Computed values

crystal & symmetry & case & method & remark & result \\
\hline
AlSc2In & Pmmm & on the lattice of MgSc2In & HSE12s & - & theoretical band-gap energy 0.00 eV \\
TaFe2Ga & Fm-3m & - & PBEsol & without LO-TO splitting & ω$_{max}$(Γ) 294 cm-1 \\